DFT results

DFT-PBEsol run on Gd2B3C2 [Cmmm] finished: computed E_gap = 0.0 eV
vdW-DF-cx run on Na4ZnAs2 [R-3m] finished: computed smallest direct gap = 0.764 eV
DFT-HSE06 run on KCdBiBr6 [P312] finished: elastic constant C33 = 11.05 GPa, elastic constant C44 = 4.54 GPa, VRH Poisson's ratio = 0.322, longitudinal acoustic velocity (polycrystalline average) = 2.130 km s⁻¹, v_t (polycrystal) = 1.092 km s⁻¹, Debye temperature from elastic constants = 108.7 K
PET-MAD-S 1.6 (machine-learned potential) run on V2PdHgS4 [P312] finished: cell volume per atom = 17 Å³ per atom
DFT (LDA) run on Y2GaAl4Si [Amm2], -1.5% biaxial strain in the (001) plane finished: N(E) within ~0.2 eV of E_F = 0.228 states/eV per atom
DFT-PBEsol run on MgCdZn2Se4 [I-42m] finished: softest optical mode frequency at q = 0 (negative if unstable) = 54.96 cm-1
DFT-PBEsol run on Ba2Sr2SnS5 [P1], P1 order with 44% unlike pairs finished: heat of formation = -1.8 eV per atom
DFT-r2SCAN run on Na5AgAs2S8 [Pm], +1.5% uniaxial strain along [010] (remark: doubtful) finished: m_e* = 0.45 m₀